First-principles data

formula  system  functional  remark  ⁶⁷Zn isotropic hf coupling [MHz]  smallest-magnitude principal component of the zinc-67 hyperfine interaction [MHz]  intermediate-magnitude ⁶⁷Zn A-tensor principal component [MHz]  largest-magnitude principal value of the ⁶⁷Zn hyperfine tensor [MHz]
amorphous InGaZnO4  Zn atom (neighbours O at 1.99, 2.00 and 2.00 Å; nearest metal Zn at 2.70 Å; 1.91 Å from the defect) with the most spin in its sphere at an O vacancy holding one H (charge 0; as H on metal; the missing O was bonded to 1 Ga and 3 Zn; nearest metals Zn at 1.7 Å, Zn at 1.9 Å, Ga at 2.1 Å, Zn at 2.2 Å and In at 3.4 Å)  LAK on r2SCAN geometries  not checked against measurements; a learned potential made the glass; it may ionize in a larger cell; the isotropic part lacks core polarization; this form is never the stable one in HSE06  400  389  390  421
gallium zinc oxide (amorphous, 2 Ga per 1 Zn)  Zn atom (neighbours O at 2.07, 2.08, 2.08 and 2.20 Å; H at 1.83 Å; nearest metal Zn at 3.10 Å; 1.72 Å from the defect) at an O vacancy holding one H (charge 0; as H on metal; the missing O was bonded to 2 Ga and 1 Zn; nearest metals Zn at 1.7 Å, Ga at 2.1 Å, Ga at 2.5 Å, Ga at 3.0 Å and Ga at 3.2 Å)  HSE06 on r2SCAN geometries  not checked against measurements; a learned potential made the glass; it may ionize in a larger cell; the isotropic part lacks core polarization; this form is never the stable one in HSE06  96.0  93.0  93.0  101
gallium zinc oxide (amorphous, 1 Ga per 1 Zn)  Zn atom (neighbours O at 1.90, 1.92 and 1.93 Å; nearest metal Ga at 3.20 Å; 2.56 Å from the defect) at an O vacancy holding one H (charge 0; as H on metal; the missing O was bonded to 2 Ga and 2 Zn; nearest metals Zn at 1.8 Å, Ga at 2.1 Å, Zn at 2.6 Å, Ga at 2.8 Å and Zn at 3.1 Å)  r²SCAN  not checked against measurements; a learned potential made the glass; it may ionize in a larger cell; the isotropic part lacks core polarization; this form is never the stable one in HSE06  90.9  89.9  90.2  92.6
gallium zinc oxide (amorphous, 1 Ga per 2 Zn)  Zn atom (neighbours O at 1.93, 2.00 and 2.01 Å; H at 1.82 Å; nearest metal Ga at 2.92 Å; 1.56 Å from the defect) at an O vacancy holding one H (charge 0; as H on metal; the missing O was bonded to 2 Ga and 1 Zn; nearest metals Zn at 1.6 Å, Ga at 2.0 Å, Ga at 2.6 Å, Ga at 3.2 Å and Zn at 3.2 Å)  r²SCAN  not checked against measurements; a learned potential made the glass; it may ionize in a larger cell; the isotropic part lacks core polarization; this form is never the stable one in HSE06  22.0  21.2  21.5  23.4
amorphous Ga-Zn oxide (Ga:Zn = 1:5)  Zn atom (neighbours O at 1.96, 2.00 and 2.09 Å; nearest metal Zn at 2.75 Å; 2.11 Å from the defect) with the most spin in its sphere at an O vacancy holding one H (charge 0; as H on metal; the missing O was bonded to 4 Zn; nearest metals Zn at 2.0 Å, Zn at 2.0 Å, Zn at 2.1 Å, Zn at 2.3 Å and Zn at 3.5 Å)  HSE06 on r2SCAN geometries  not checked against measurements; a learned potential made the glass; it may ionize in a larger cell; the isotropic part lacks core polarization; this form is never the stable one in HSE06  359  347  350  380